Sr2RuGa (R3m) was studied in SevenNet-l3i5 (machine-learned potential), where its G_Hill equals 6.46 GPa, its VRH Young's modulus equals 17.91 GPa, its C11 equals 71.84 GPa, its C12 equals 62.84 GPa, its C13 equals 8.82 GPa and its C33 equals 17.23 GPa.
Within PBEsol, zinc-blende MgSe (F-43m) is found to have a G_Hill of 15.10 GPa, a VRH Young's modulus of 41.02 GPa, a C11 of 59.23 GPa, a C12 of 42.57 GPa and a C44 of 22.47 GPa.
BaHSI (P6_3mc) was studied in PBEsol, where its G_Hill equals 6.26 GPa, its VRH Young's modulus equals 16.92 GPa, its C11 equals 28.60 GPa, its C12 equals 20.11 GPa and its C13 equals 11.70 GPa.
Within PET-MAD-S 1.6 (machine-learned potential), Ag4In3GaO8 (P-3m1) is found to have a G_Hill of 29.41 GPa, a VRH Young's modulus of 81.79 GPa, a C11 of 175.7 GPa, a C12 of 80.45 GPa, a C13 of 80.20 GPa and a C33 of 327.8 GPa.
Within PET-OMAD-S (machine-learned potential), Ti2PtAgAl2 (P-6m2) is found to have a G_Hill of 49.06 GPa, a VRH Young's modulus of 131.7 GPa, a C11 of 245.3 GPa, a C12 of 117.5 GPa, a C13 of 87.41 GPa and a C33 of 193.5 GPa.
BaSr3Cd2Sb4 (Cm) was studied in SevenNet-0 (machine-learned potential) (remark: doubtful: it relaxed to a cell whose proportions differ from the given one's by over 8%), where its G_Hill equals 9.71 GPa, its VRH Young's modulus equals 25.81 GPa, its maximum zone-centre phonon frequency ω_max of the modelled cell equals 127.2 cm⁻¹, its energy relative to the composition-weighted average of Ba2CdSb2 and Sr2CdSb2 in their Cmc21 forms equals 5.586 meV atom⁻¹, its VRH Poisson's ratio equals 0.329 and its polycrystalline longitudinal elastic wave velocity vl equals 2.741 km/s.
Within PET-OMat-S (machine-learned potential), Cs2Al2P2S (C2/m) is found to have a G_Hill of 16.44 GPa, a VRH Young's modulus of 40.46 GPa, a VRH Poisson's ratio of 0.231, a polycrystalline longitudinal elastic wave velocity vl of 3.701 km/s, a shear sound speed (polycrystalline) of 2.190 km/s and a Debye temperature from elastic constants of 236.1 K.
Ti2GeN (P6_3/mmc) was studied in PET-OMat-S (machine-learned potential), where its G_Hill equals 79.54 GPa, its VRH Young's modulus equals 204.5 GPa, its C11 equals 246.0 GPa, its C12 equals 98.83 GPa, its C13 equals 130.7 GPa and its C33 equals 217.7 GPa.